Simulation summary

With r2SCAN+rVV10, we obtain for Ba2SnS5 (P21/c) a shear modulus of 20.4 GPa, a Young's modulus E of 51.8 GPa, a transverse contraction ratio of 0.27, a mass density of 4.27 g/cc, a bulk modulus of 35.9 GPa and an elastic anisotropy (universal index) of 0.65.
With DFT (r2SCAN), we obtain for rhombohedral Ti$_3$MnSe$_6$ (R$\bar{3}$) a shear modulus of 36.8 GPa, a Young's modulus E of 88.9 GPa, a transverse contraction ratio of 0.21, a mass density of 5.28 g/cc, a bulk modulus of 49.4 GPa and an elastic anisotropy (universal index) of 0.30.
Calculations on hexagonal SnCuTb$_3$S$_7$ (P6$_3$) with DFT (r2SCAN) yield a shear modulus of 30.8 GPa, a Young's modulus E of 79.7 GPa, a transverse contraction ratio of 0.30, a mass density of 5.69 g/cc, a bulk modulus of 63.8 GPa and an elastic anisotropy (universal index) of 0.42. As measured, SnCuTb3S7 (P63) has a density of 5.79 g/cm³ (hexagonal, calculated from X-ray cell).
Calculations on In2GeSe (I-42d) with r2SCAN+rVV10 yield a shear modulus of 21.5 GPa, a Young's modulus E of 56.6 GPa, a transverse contraction ratio of 0.31, a mass density of 5.42 g/cc, a bulk modulus of 50.6 GPa and an elastic anisotropy (universal index) of 0.86.
Calculations on orthorhombic Rh$_5$Zr$_2$Ge (Pbam) with DFT (r2SCAN) yield a shear modulus of 94.1 GPa, a Young's modulus E of 247 GPa, a transverse contraction ratio of 0.31, a mass density of 10.5 g/cc, a bulk modulus of 216 GPa and an elastic anisotropy (universal index) of 0.24.
With DFT (r2SCAN), we obtain for monoclinic Pd$_2$AgF$_6$ (C2/m) a shear modulus of 9.7 GPa, a Young's modulus E of 24.4 GPa, a transverse contraction ratio of 0.25, a mass density of 4.77 g/cc, a bulk modulus of 15.5 GPa and an elastic anisotropy (universal index) of 5.7.
Calculations on rhombohedral ZrAg$_6$F$_{12}$ (R$\bar{3}$) with DFT (r2SCAN) yield a shear modulus of 9.7 GPa, a Young's modulus E of 27.6 GPa, a transverse contraction ratio of 0.42, a mass density of 5.51 g/cc, a bulk modulus of 59.0 GPa and an elastic anisotropy (universal index) of 0.27.
With DFT (r2SCAN), we obtain for monoclinic Al$_2$Au$_8$Ge (C2/m) a shear modulus of 16.6 GPa, a Young's modulus E of 47.5 GPa, a transverse contraction ratio of 0.43, a mass density of 14.9 g/cc, a bulk modulus of 115 GPa and an elastic anisotropy (universal index) of 2.4.